Computed values

Formula & Space group & Theory & Result \\
\hline
monoclinic CaNF & No. 12 & DFT (r2SCAN) & total magnetic moment per atom 0.00 Bohr magnetons per atom \\
tetragonal LiPd2Au5 & No. 139 & DFT (r2SCAN) & occupation n_4d per Pd atom 9.4; centroid of the occupied Pd 4d PDOS (E_F = 0) -2.30 eV; occupation n_5d per Au atom 9.8; centroid of the occupied Au 5d PDOS (E_F = 0) -4.20 eV \\
Tl2CdNiF6 & Fm-3m & r2SCAN+U & average net Bader charge per Tl atom 0.89 e; average net Bader charge per Cd atom 1.50 e; average net Bader charge per Ni atom 1.50 e; average net Bader charge per F atom -0.80 e \\
Gd3Ni8Sn4 & P63mc & DFT (r2SCAN) & V/N 16.9 Å3/atom \\